compound; space group; system; method; result
CoPtP; P4/nmm; -; r²SCAN; "reflectance (450 nm) 38 %; reflectance (550 nm) 43 %; reflectance (633 nm) 46 %; reflectance (650 nm) 47 %"
Cd₂Nb₂O₇ (cadmium pyroniobate); Ima2; -; r²SCAN; "hole mass (along a) 2.0 m_e; hole mass (along c) 3.0 m_e; hole mass (along b) 3.2 m_e"
FrRu2O8; R-3m; -; HSE; calculated band gap 0.00 eV
Bi₃ScS₆; P2₁/m; -; r2SCAN+rVV10; "electrons per atom (filled shells, Bi 6s) 1.9; band centre from the valence band top (filled shells, Bi 6s) -10.32 eV; electrons per atom (filled shells, Bi 6p) 2.2; electrons per atom (filled shells, Sc 3d) 1.5; electrons per atom (filled shells, S 3p) 4.7; band centre from the valence band top (filled shells, S 3p) -2.64 eV"
Ta₃NbSn; C2/c; Mössbauer signal from 119Sn nuclei; r²SCAN; mean isomer shift against CaSnO3 or SnO2 1.34 mm/s
La₃YPt₈; R3m; -; r²SCAN; resistivity times mean free path along worst axis 32.8 ×10⁻¹⁶ Ω m²
Zr₆PdP₂; P-62m; -; r²SCAN; "mean Bader basin volume (Zr) 17.0 Å³; mean Bader basin volume (Pd) 24.1 Å³; mean Bader basin volume (P) 23.9 Å³"
MgInMoO4; Imma; -; r2SCAN+U; "field gradient Vzz (Mg) -0.35 ×10²¹ V/m²; field gradient's asymmetry (Mg) 0.22; quadrupole coupling size (Mg) 1.67 MHz; highest NQR line (Mg) 0.495 MHz; field gradient Vzz (In) -2.69 ×10²¹ V/m²; field gradient's asymmetry (In) 0.34"